Calculated properties

We ran harmonic transition-state theory on r2SCAN+rVV10//rev-vdW-DF2 on HN(CH3)2 ligand loss from Ta(HN(CH3)2)(NH2)* to give Ta(NH2)* and HN(CH3)2* on the N-terminated ε-TaN(10-11) surface (remark: the same calculation in rev-vdW-DF2 missed its lab check on barriers; the barrier may be too low, as DFT didn't follow the whole path) and found that its log10 of the forward rate constant in s⁻¹ (200 °C) is 0.4, its log10 of the forward rate constant in s⁻¹ (300 °C) is 2.6, its log10 of the forward rate constant in s⁻¹ (400 °C) is 4.1 and its log10 of the backward rate constant in s⁻¹ (300 °C, per site at unit coverages) is 1.0.

When the reaction RuO4* → RuO3* + O* on Ru(0001) precovered with 7.9 NH per nm² (1.02 nm² cell) is calculated with harmonic transition-state theory on rev-vdW-DF2 (remark: this method missed its lab check on clean surfaces' barriers; the layer rearranges into a higher form than its reference, and a lower one may exist; an adsorbed state may be short-lived; may be too fast, as any rise to the separated fragments isn't counted), the log10 of the forward rate constant in s⁻¹ (200 °C) is 13.0, the log10 of the forward rate constant in s⁻¹ (300 °C) is 13.1 and the log10 of the forward rate constant in s⁻¹ (400 °C) is 13.1.

When the reaction Ti(CH3CH(CH2)CH3)Cl3* + H* → TiCl3* + CH3CH(CH3)CH3* on Al-terminated γ-TiAl(110) is calculated with harmonic transition-state theory on r2SCAN+rVV10//rev-vdW-DF2 (remark: the same calculation in rev-vdW-DF2 missed its lab check on barriers; a much lower path may exist; the slab's lower magnetic state isn't used), the log10 of the forward rate constant in s⁻¹ (200 °C, per site at unit coverages) is -0.7, the log10 of the forward rate constant in s⁻¹ (300 °C, per site at unit coverages) is 1.8 and the log10 of the forward rate constant in s⁻¹ (400 °C, per site at unit coverages) is 3.6.

When N2O(ads) → N2(ads) + O(ads) on the Ir(111) surface is calculated with harmonic transition-state theory on RPBE//rev-vdW-DF2 (remark: the reactant is unbound in this method, so this means little), the log10 of the forward rate constant in s⁻¹ (200 °C) is 12.8, the log10 of the forward rate constant in s⁻¹ (300 °C) is 12.9 and the log10 of the forward rate constant in s⁻¹ (400 °C) is 12.9.

We ran harmonic transition-state theory on RPBE//rev-vdW-DF2 on the reaction RuH(PF3)4* → Ru(PF3)4* + H* on Ru/Si-terminated CsCl-type RuSi(110) (remark: only an estimate, as no saddle converged) and found that its log10 of the forward rate constant in s⁻¹ (200 °C) is 4.1, its log10 of the forward rate constant in s⁻¹ (300 °C) is 5.6, its log10 of the forward rate constant in s⁻¹ (400 °C) is 6.7 and its log10 of the backward rate constant in s⁻¹ (300 °C, per site at unit coverages) is 4.5.

We ran harmonic transition-state theory on rev-vdW-DF2 on the elementary step cyclo[CCCHCHCH]_ads → CHCHCHCC_ads at the Ni/Si-terminated NiSi(111) surface (remark: this method missed its lab check on barriers; the surface itself rearranges) and found that its log10 of the forward rate constant in s⁻¹ (200 °C) is -9.4, its log10 of the forward rate constant in s⁻¹ (300 °C) is -5.5, its log10 of the forward rate constant in s⁻¹ (400 °C) is -2.7 and its log10 of the backward rate constant in s⁻¹ (300 °C) is 0.6.

When the reaction Ni(tmeda)Cl2* + SiI3* → Ni(tmeda)Cl* + SiClI3* on Si-terminated NiSi2(111) (tmeda: tetramethylethylenediamine) is calculated with harmonic transition-state theory on r2SCAN+rVV10//rev-vdW-DF2 (remark: the same calculation in rev-vdW-DF2 missed its lab check on barriers; the path may rise further; only an estimate, as no saddle converged), the log10 of the forward rate constant in s⁻¹ (200 °C, per site at unit coverages) is 1.2, the log10 of the forward rate constant in s⁻¹ (300 °C, per site at unit coverages) is 3.1, the log10 of the forward rate constant in s⁻¹ (400 °C, per site at unit coverages) is 4.4 and the log10 of the backward rate constant in s⁻¹ (300 °C, per site at unit coverages) is 1.7.

We ran harmonic transition-state theory on rev-vdW-DF2 on the reaction Pt(MeCp)(CH3)3* → Pt(MeCp)(CH3)2* + CH3* on Si-terminated PtSi(011) (axes b < a < c) precovered with 3.8 N(CH3)2 per nm² (1.58 nm² cell) (remark: this method missed its lab check on clean surfaces' barriers; may be too fast, as any rise to the separated fragments isn't counted) and found that its log10 of the forward rate constant in s⁻¹ (200 °C) is 6.0, its log10 of the forward rate constant in s⁻¹ (300 °C) is 7.1, its log10 of the forward rate constant in s⁻¹ (400 °C) is 7.9 and its log10 of the reaction probability per collision from the gas (300 °C, if the layer doesn't block it) is -7.1.

When CH3C(CH)NCHCHNC(CH)CH3* → CH3C(CH)NCHCHN* + CH3CCH* on Al/Ni-terminated NiAl(110) is calculated with harmonic transition-state theory on RPBE//rev-vdW-DF2, the log10 of the forward rate constant in s⁻¹ (200 °C) is -6.0, the log10 of the forward rate constant in s⁻¹ (300 °C) is -2.7, the log10 of the forward rate constant in s⁻¹ (400 °C) is -0.4 and the log10 of the backward rate constant in s⁻¹ (300 °C, per site at unit coverages) is -4.8.

We ran harmonic transition-state theory on RPBE//rev-vdW-DF2 on the reaction SiFI3* → SiI3* + F* on Si-terminated CoSi2(111) (remark: a lower path, on which other bonds change too, may exist; only an estimate, as no saddle converged; further bonds break past the saddle; the reactant is unbound in this method, so this means little) and found that its log10 of the forward rate constant in s⁻¹ (200 °C) is -1.6, its log10 of the forward rate constant in s⁻¹ (300 °C) is 0.9 and its log10 of the forward rate constant in s⁻¹ (400 °C) is 2.7.

When SiH2Br(ads) → SiHBr(ads) + H(ads) on Si-terminated tetragonal MoSi2(112) is calculated with harmonic transition-state theory on r2SCAN+rVV10//rev-vdW-DF2 (remark: the same calculation in rev-vdW-DF2 missed its lab check on barriers), the log10 of the forward rate constant in s⁻¹ (200 °C) is 6.1, the log10 of the forward rate constant in s⁻¹ (300 °C) is 7.2, the log10 of the forward rate constant in s⁻¹ (400 °C) is 8.0 and the log10 of the backward rate constant in s⁻¹ (300 °C, per site at unit coverages) is 3.6.

When the reaction Ti(CH3)2Cp2* + H* → Ti(CH3)Cp2* + CH4* on Al-terminated Al3Ti(110) is calculated with harmonic transition-state theory on rev-vdW-DF2 (remark: this method missed its lab check on barriers), the log10 of the forward rate constant in s⁻¹ (200 °C, per site at unit coverages) is -0.5, the log10 of the forward rate constant in s⁻¹ (300 °C, per site at unit coverages) is 2.0, the log10 of the forward rate constant in s⁻¹ (400 °C, per site at unit coverages) is 3.8 and the log10 of the backward rate constant in s⁻¹ (300 °C, per site at unit coverages) is -7.2.

We ran harmonic transition-state theory on optB88-vdW//rev-vdW-DF2 on SiFCH3(ads) → SiCH3(ads) + F(ads) on the Mo(110) surface (remark: the same calculation in rev-vdW-DF2 missed its lab check on barriers) and found that its log10 of the forward rate constant in s⁻¹ (200 °C) is 11.4, its log10 of the forward rate constant in s⁻¹ (300 °C) is 11.6, its log10 of the forward rate constant in s⁻¹ (400 °C) is 11.9 and its log10 of the backward rate constant in s⁻¹ (300 °C, per site at unit coverages) is 6.1.

When the reaction cyclo[C(CH3)CH2CH2CHCH]* → MeCpH* + H* on Al/Sc-terminated Al3Sc(111) (MeCpH: 1-methylcyclopentadiene) is calculated with harmonic transition-state theory on r2SCAN+rVV10//rev-vdW-DF2 (remark: the same calculation in rev-vdW-DF2 missed its lab check on barriers), the log10 of the forward rate constant in s⁻¹ (200 °C) is 6.4, the log10 of the forward rate constant in s⁻¹ (300 °C) is 7.6, the log10 of the forward rate constant in s⁻¹ (400 °C) is 8.5 and the log10 of the backward rate constant in s⁻¹ (300 °C, per site at unit coverages) is 5.3.

When the reaction CCHCHCHC* → CHCHC* + CHC* on Rh(211) is calculated with harmonic transition-state theory on optB88-vdW//rev-vdW-DF2 (remark: the same calculation in rev-vdW-DF2 missed its lab check on barriers), the log10 of the forward rate constant in s⁻¹ (200 °C) is 0.7, the log10 of the forward rate constant in s⁻¹ (300 °C) is 2.9, the log10 of the forward rate constant in s⁻¹ (400 °C) is 4.4 and the log10 of the backward rate constant in s⁻¹ (300 °C, per site at unit coverages) is 1.7.

We ran harmonic transition-state theory on optB88-vdW//rev-vdW-DF2 on SiH2Cl2(ads) → SiHCl2(ads) + H(ads) on the W(110) surface (remark: the same calculation in rev-vdW-DF2 missed its lab check on barriers; it probably has a faster way to split) and found that its log10 of the forward rate constant in s⁻¹ (200 °C) is 12.9, its log10 of the forward rate constant in s⁻¹ (300 °C) is 12.9, its log10 of the forward rate constant in s⁻¹ (400 °C) is 13.0, its log10 of the backward rate constant in s⁻¹ (300 °C, per site at unit coverages) is 10.5 and its log10 of the reaction probability per collision from the gas (300 °C) is 0.0.